Calculated properties

formula  symmetry  system  method  remark  result  measured
LaAgOTe  P4/nmm  -  Boltzmann equation in r2SCAN  -  off-diagonal share of the lattice thermal conductivity at 300 K from r2SCAN Boltzmann transport 9.92 %; ratio of maximum to minimum directional lattice thermal conductivity at 300 K from the Boltzmann transport equation with the r2SCAN functional 2.58; lowest principal lattice thermal conductivity at 300 K from the phonon Boltzmann equation with r2SCAN force constants 0.67 W/m-K; r2SCAN average phonon linewidth-to-frequency ratio at 300 K 7.2 %; average lattice thermal conductivity at 300 K from the Boltzmann transport equation with r2SCAN 1.37 W/m-K  -
BaCu8Mg2V6O26  Pm, monoclinic  -  r2SCAN+U  -  average volume per atom 12.3 Å3/atom  -
KBa3Bi4O12  Pmm2, orthorhombic  -  r2SCAN+rVV10  -  magnetic moment 0.00 μB per atom  -
(311)-oriented Ta4Co2C surface  Fd-3m, cubic  -  DFT-r2SCAN  -  surface formation energy 3.22 J/m2  -
Mn3FeGe2  Amm2, orthorhombic  -  DFT-r2SCAN  -  density 7.30 g/cc; E_compound − E_competing phases 81 meV per atom; E_coh 3.77 eV atom⁻¹; electronic DOS g(EF) 0.43 per eV per atom  -
TiO2  P2_1/m, monoclinic  -  DFT-r2SCAN  -  modulus of elasticity in shear 73 GPa; elastic modulus 192 GPa  TiO2 (phase not stated): shear modulus 112 GPa, Young's modulus 280 GPa (typical, dense ceramic)
Ti  Fm-3m  -  DFT-r2SCAN  the magnetic order is undecided  magnetic moment 0.00 μB per atom  -
HfTa3Si2  Fmm2, orthorhombic  -  r2SCAN with the coupling to phonons  -  linear specific heat coefficient at the r2SCAN level 10.70 mJ/(mol K²)  -
SrSb3  C2/m  -  DFT-r2SCAN  -  density 5.70 g/cc; E_compound − E_competing phases -2 meV per atom; E_coh 2.97 eV atom⁻¹; electronic DOS g(EF) 0.14 per eV per atom  -
Sn2Se3  P-3m1, trigonal  -  rev-vdW-DF2  -  magnetic moment 0.00 μB per atom  -
Sr6GaN5  P6_3/mcm, hexagonal  -  DFT-HSE06  -  calculated band gap Eg 1.17 eV  -
ZnBeTe2  I-42d, tetragonal  temperature: 300  Boltzmann equation in PET-MAD, on a structure that the potential relaxed and DFT didn't  -  average phonon thermal conductivity at 300 K from Boltzmann transport with an ML potential 17.34 W/m-K; lattice thermal conductivity (LTC) along the highest-LTC direction, MLFF-based BTE, 300 K 17.95 W/m-K; phonon thermal conductivity κph in the direction where it is lowest, from the Boltzmann equation with an ML potential at 300 K 16.13 W/m-K; ratio of maximum to minimum directional lattice thermal conductivity at 300 K from the Boltzmann transport equation with a machine learning interatomic potential 1.11; orientation-averaged phonon thermal conductivity at 300 K excluding phonon-isotope scattering (BTE with MLIP force constants) 18.27 W/m-K; mode-averaged relative phonon linewidth ⟨Γ/ω⟩ (MLFF + BTE, 300 K) 0.57 %  -